First-principles data

free-standing (-111) slab of monoclinic (P21/c) ZrO2 with 6 cation layers, no adsorbates, 1 Ti_Zr per 44 Å² supercell, dopants in the outermost cation plane
functional: r2SCAN+rVV10
remark: not checked against measurements
mean change on doping in the bond vectors of cation layer 1 (counted from the face near the dopants): 0.15 Å
mean change on doping in the bond vectors of cation layer 2 (counted from the face near the dopants): 0.03 Å
mean change on doping in the bond vectors of cation layer 3 (counted from the face near the dopants): 0.01 Å
mean change on doping in the bond vectors of cation layer 4 (counted from the face near the dopants): 0.01 Å
mean change on doping in the bond vectors of cation layer 5 (counted from the face near the dopants): 0.00 Å
mean change on doping in the bond vectors of cation layer 6 (counted from the face near the dopants): 0.00 Å